Computed values

crystal & space group & system & method & remark & result \\
\hline
tantalum phosphide (TaP) & I4$_1$md & suspended (001)-oriented film, 0.57 nm in thickness,, 4 atomic layers, unlike faces with the top one Ta-terminated, with 9 H atoms/nm² adsorbed in an ordered layer on the top face, 300 K, current along the more conductive in-plane <100> axis, by projection on atomic spheres & r²SCAN & the relaxation wasn't fully converged; magnetic here, unlike the bulk, perhaps spuriously; functionals differ widely on its moments & ballistic conductance fraction on the H adatoms 0.2 %; layer-resolved ballistic conductance fraction (layer 1 from the top, Ta plane) 61.3 %; layer-resolved ballistic conductance fraction (layer 2 from the top, P plane) 3.7 %; layer-resolved ballistic conductance fraction (layer 3 from the top, Ta plane) 24.4 %; layer-resolved ballistic conductance fraction (layer 4 from the top, P plane) 10.4 % \\
TiSi2 & Fddd & free-standing 1.24 nm thick (010) film, with a the shortest axis and c the longest, 18 atomic layers, both faces Si-terminated and cut 0.72 Å above the next Ti layer, with 4.9 H atoms/nm² adsorbed in an ordered layer on the top face, 300 K, current along [100], by projection on atomic spheres & r²SCAN & - & ballistic conductance fraction on the H adatoms 0.3 %; layer-resolved ballistic conductance fraction (layer 1 from the top, Si plane) 1.3 %; layer-resolved ballistic conductance fraction (layer 2 from the top, Ti plane) 16.3 %; layer-resolved ballistic conductance fraction (layer 3 from the top, Si plane) 1.2 %; layer-resolved ballistic conductance fraction (layer 4 from the top, Si plane) 1.2 %; layer-resolved ballistic conductance fraction (layer 5 from the top, Ti plane) 10.8 % \\